DFT results

compound	symmetry	system	theory	calculated band-gap energy [eV]
monoclinic InGa₃P₂As₂ (010)	Cm	slab thickness = 10.0 Å	HSE06@PBE	1.5
orthorhombic CrMoAs₂	Pmc2₁	-	HSE06	0.0
hexagonal IrB₃ (112̄0)	P6₃/mmc	slab thickness = 4.4 Å	TM	0.0
tetragonal Ti₃PdNi₂ (101)	P4/mmm	slab thickness = 10.8 Å	HSEsol	0.0
monoclinic Zr₂RhNi₆ (001)	C2/m	slab thickness = 12.0 Å	BEEF-vdW	0.0
HfRuCoAl	F-43m	-	HISS	0.8
orthorhombic HfTi₂Fe₃Ir₃Ga₃	Imm2	-	HISS	1.8
PdNi4	-	(110) film, about 8 Å thick ({210} on the underlying cubic axes), with Fe for the outermost Ni	PBEsol+DMFT	0.0